First-principles data

Y$_2$AlN$_3$ (P6$_3$mc) by DFT (PBEsol) -> mass per unit volume 4.458 g/cm3, average distance from each atom to its closest neighbor 2.064 Å, lattice parameter along the a axis 3.619 Å, lattice parameter c 16.21 Å, average of the 4 shortest interatomic distances from the Y site 2.213 Å
CdGeAs$_2$ (cadmium germanium arsenide) (Pmm2) by DFT (PBEsol) -> mass per unit volume 5.510 g/cm3, average distance from each atom to its closest neighbor 2.515 Å; vs measured: CdGeAs2 (I-42d): density 5.6 g/cm³ (crystalline state)
CuAl$_3$ (R-3m) by DFT (PBE) -> mass per unit volume 3.949 g/cm3, average distance from each atom to its closest neighbor 2.668 Å, lattice parameter along the a axis 2.834 Å, lattice parameter c 26.20 Å, average of the 6 shortest interatomic distances from the Cu site 2.612 Å
BaAl2TiO6 (R32) by DFT (PBEsol) -> mass per unit volume 5.172 g/cm3, average distance from each atom to its closest neighbor 1.926 Å, lattice parameter along the a axis 5.291 Å, lattice parameter c 13.31 Å, average of the 3 shortest interatomic distances from the Ti site 1.902 Å